First-principles data

Crystal; Symmetry; System; Method; Remark; Result; lab value
trigonal InGa3Se3S; P3m1, #156; +2.25% biaxial strain in the (0001) plane; r2SCAN+D4; -; hole mass (harmonic mean over directions) 0.239 m_e; -
Ruddlesden–Popper Li2SrTa2O7; I4/mmm, #139; -; r2SCAN; -; hole mass (harmonic mean over directions) 1.522 m_e; -
TiO2; P3221; +1.2% biaxial strain in the (11-20) plane; r2SCAN; doubtful; hole mass (harmonic mean over directions) 1.714 m_e; unstrained TiO2 (anatase, I41/amd): hole mass 0.8 m_e (298 K)
orthorhombic MoSeTe; Imm2, #44; Imm2 order with 65% unlike pairs; rev-vdW-DF2; -; "hole mass (harmonic mean over directions) 1.424 m_e; energy relative to the C2/m order -1.165 meV/atom"; -
BiGaO3; R-3; -; PBEsol; doubtful; hole mass (harmonic mean over directions) 1.293 m_e; -
cubic Al2AsSb; F-43m, #216; -0.5% biaxial strain in the (001) plane; PBEsol; -; "hole mass (harmonic mean over directions) 0.185 m_e; energy relative to the unstrained cell 0.394 meV/atom; mean in-plane stress, positive in tension -0.461 GPa"; -
rhombohedral MnNiC2O6; R-3, #148; -; r2SCAN+rVV10; doubtful; hole mass (harmonic mean over directions) 4.910 m_e; -
trigonal Ga5Al3Se6S2; P3m1, #156; +1% biaxial strain in the (0001) plane; LDA; -; hole mass (harmonic mean over directions) 0.248 m_e; -